Mo4Ni2C (Fd-3m) by r2SCAN meta-GGA (remark: without LO-TO splitting) => highest zone-center phonon frequency 664 cm⁻¹
monoclinic Ba2GaSnP (P21/m, no. 11) by r2SCAN+rVV10 (remark: without LO-TO splitting) => highest zone-center phonon frequency 361 cm⁻¹
tetragonal K3O(NO2) (I4cm, no. 108) by r2SCAN meta-GGA (remark: without LO-TO splitting) => highest zone-center phonon frequency 1255 cm⁻¹
orthorhombic PtC4N2H16Cl6 (Immm, no. 71) by r2SCAN+rVV10 (remark: has imaginary modes; without LO-TO splitting) => highest zone-center phonon frequency 3369 cm⁻¹
tetragonal ordered MgSn0.5Si0.5N2 (I-42m, no. 121) by r2SCAN meta-GGA (remark: without LO-TO splitting) => highest zone-center phonon frequency 779 cm⁻¹
hexagonal BaMo3Se3 (P63/m, no. 176) by r2SCAN meta-GGA (remark: without LO-TO splitting) => highest zone-center phonon frequency 277 cm⁻¹
orthorhombic Pd2Si (palladium silicide) (Pnma, no. 62) by r2SCAN meta-GGA (remark: without LO-TO splitting) => highest zone-center phonon frequency 418 cm⁻¹
orthorhombic Ba(AsF6)(BF4) (Pnma, no. 62) by r2SCAN meta-GGA (remark: has imaginary modes; without LO-TO splitting) => highest zone-center phonon frequency 1112 cm⁻¹
monoclinic Dy2GeO5 (C2/c, no. 15) by r2SCAN meta-GGA (remark: without LO-TO splitting) => highest zone-center phonon frequency 824 cm⁻¹
BaLaAuTe2Se (Cmcm) by r2SCAN+rVV10 (remark: has imaginary modes; without LO-TO splitting) => highest zone-center phonon frequency 161 cm⁻¹
Sr2Mn2O4Se (Pnma) by r2SCAN meta-GGA (remark: without LO-TO splitting) => highest zone-center phonon frequency 658 cm⁻¹
CaLaMnMoO6 (Pc) by r2SCAN+U (remark: without LO-TO splitting) => highest zone-center phonon frequency 703 cm⁻¹